Simulation summary

## bare Co(0001) surface, Cl atom (bonded to B, and to Co of the surface; one of 3 alike) of intact adsorbed BCl3, adsorbate coverage of 1.19 per nm²
PBEsol ΔSCF on r2SCAN+rVV10 geometries results
remark: not checked against measurements; at best metastable, as a reacted form is lower
core-level Cl 2p3/2 binding-energy shift (relative to Cl bonded to B in gaseous BCl3, after adding the adsorbate-free surface's work function): -2.60 eV

## monoclinic (P21/c) HfO2 with Ba on 6.25% of the cation sites and compensating vacancies on 3.12% of the O sites, clamped to the polar phase's (111) plane at +2% biaxial strain, in its own lowest orientation, one quasi-random Hf30Ba2O62 cell
r2SCAN+rVV10 results
remark: the monoclinic phase is strongly distorted
volume per cation site: 35.96 Å³
mean in-plane stress (positive if tensile): 4.8 GPa

## CHOH adsorbed on Rh(111) precovered with 1.9 (EtCp) per nm², 1.57 nm² cell
rev-vdW-DF2 results
remark: this method missed its lab check on clean surfaces; the clean surface's cell may differ in width
change in adsorption energy from the clean surface (positive if weaker): 0.06 eV

## BAs (F-43m) at 6.25% Ge occupancy of the As site (2.3×10²¹ Ge atoms per cm³), periodic dopants in the neutral charge state, lattice vectors of the r2SCAN-relaxed undoped host, spin-orbit effects omitted
HSE06 on r2SCAN geometries results
remark: not checked against measurements
band velocity relative to the undoped band's (corrected for the array's band folding, at the Fermi surface): 1.01
spectral weight kept by the unfolded band (at the Fermi surface): 85 %
share of the band on Ge (at the Fermi surface): 9.1 %
share of the band on the replaced atom before doping (at the Fermi surface): 3.5 %

## wurtzite GaN (P63mc), Al on Ga's site next to Li on Ga's site, net spin 3 μB at charge +1 and 2 μB at charge 0
DD-r2SCAN results
remark: the same atoms are lower as another defect; the spin is unsure
mass-weighted displacement ΔQ between the charge states (+1/0): 1.85 amu^½ Å
largest displacement of an atom between the charge states (+1/0): 0.16 Å

## dissociation of adsorbed AlH(CH3)2 into adsorbed AlH(CH3) and CH3 on mixed Al/Co-terminated CoAl(110) precovered with 14.3 aluminum atoms per nm², slab cell with a surface area of 0.91 nm²
harmonic transition-state theory on RPBE//rev-vdW-DF2 results
log10 of the backward rate constant in s⁻¹ (300 °C, per site at unit coverages): 5.8
log10 of the reaction probability per collision from the gas (300 °C): 0.0

## corundum (aluminium oxide), substitutional zinc on the aluminum site neighboring a missing aluminum atom, charge -1, spin 3/2, about C1 symmetry, nucleus: O with 4 Al at 1.86 to 2.07 Å, 2.28 Å from the atom with the most spin
HSE06 results
remark: the ground state is unsure
isotropic ¹⁷O hyperfine coupling a: -11.3 MHz
axial ¹⁷O hyperfine coupling b (A∥ = a + 2b): -8.20 MHz
quadrupole coupling eQVzz/h of ¹⁷O: 3.39 MHz
field-gradient asymmetry η: 0.70
net spin on the atom (in its Voronoi cell): 0.141 electrons
net s spin on the atom (in its PAW sphere): 0.005 electrons

## monoclinic ZrO2 (P21/c), Ba on Zr's site, net spin 2 μB at charge +2 and 1 μB at charge +1
HSE06 results
remark: the same atoms are lower as another defect; the host also self-traps holes; such energies were too low in their lab check
vertical photoionization energy (hole release from charge +2): 2.01 eV

## tetragonal iridium(IV) oxide (101) surface (P4_2/mnm, #136), rutile-type, 15.5 Å slab model with two oxygen-terminated surfaces, cut across a 0.99 Å interlayer gap, geometry optimized in the 1×1 cell
r2SCAN results
work function: 5.3 eV

## W-substitutional Ca in freestanding ML 2H-WSe2
r2SCAN+rVV10 results
remark: not checked against measurements
formation energy when neutral (from fcc Ca and bcc W): 1.48 eV

## missing oxygen atom with 2 added hydrogen atoms near the Ge(001)/HfO2 interface, depth 0.4 Å into a-HfO2 above interface 1, the upper Ge(001) face
TASK results
remark: one site in one model; shallow levels aren't counted; the passivant doesn't stay bonded at the defect; includes a wider rearrangement of the stack
stable charge with the Fermi level at the VBM of Ge: 2 e
stable charge with the Fermi level at the CBM of Ge: 0.00 e

## gas-phase ion-pair formation e⁻ + Ru(MeCp)H → RuH⁺ + MeCp⁻ + e⁻
CCSD(T)//ωB97X-D3(BJ) results
remark: not checked against measurements; some of this molecule's thresholds have a large triples correction; a ground state's spin is unsure
thermochemical threshold energy at 0 K: 10.60 eV

## clean GaAs(001) with the c(4×4)β reconstruction, reaction GeH4(g) → GeH3* + H* (dissociative adsorption) at the two atoms of one dimer (bare As and bare As), dimer located midway along its block, lateral cell area 1.28 nm²
HSE06-D3(BJ)//r2SCAN+rVV10 results
remark: r2SCAN+rVV10 missed its lab check on barriers; other bonds change too
reverse barrier: 0.92 eV

## (101)-oriented alpha-cristobalite SiO2 with a silanol number of 4.9 OH/nm2 (all single silanols), reaction O-Ta(NMe2)4* + H2S → O-Ta(NMe2)3(SH)* + HNMe2 (co-reactant's ligand exchange; following O-H* + Ta(NMe2)5 → O-Ta(NMe2)4* + HNMe2; the grafted Ta is bonded to one O of the surface), A_cell = 1.63 nm²
HSE06-D3(BJ)//r2SCAN+rVV10 results
remark: r2SCAN+rVV10 missed its lab check on barriers; a lower path may exist
activation barrier (from the adsorbed state): 0.15 eV
transition-state energy (relative to the separated reactants): -0.32 eV
reverse barrier (from the adsorbed products): 0.99 eV
overall barrier (largest rise from any state to a later one, desorption included): 0.71 eV

## slab model of the orthorhombic Pca21 HfO2 (001) surface (free-standing, 2 cation layers), polar axis along c, 2 H2O adsorbed on each surface per 26 Å² cell
r2SCAN+rVV10 results
remark: not checked against measurements; it may have no barrier to the lower form; only metastable
mean cation Bader charge in cation layer 1 (counted from the polarization's positive face): 2.66 e
mean cation Bader charge in cation layer 2 (counted from the polarization's positive face): 2.70 e

## am-InGaZnO4, Zn atom (with a share of the trapped electrons; neighbours O at 1.95 and 1.97 Å; H at 1.61 Å; nearest metal In at 2.63 Å; 1.61 Å from the defect) at an O vacancy holding one H (charge -1; as H on metal; the missing O was bonded to 2 In and 2 Zn; nearest metals Zn at 1.8 Å, Zn at 2.0 Å, In at 2.1 Å, In at 2.6 Å and Zn at 3.8 Å)
r2SCAN results
remark: such values missed their lab check; a learned potential made the glass; it may ionize in a larger cell; metals trap two of the electrons, and in HSE06 such forms are almost never as stable as charge +1
quadrupole coupling C_Q of ⁶⁷Zn: 29.2 MHz
field-gradient asymmetry η: 0.34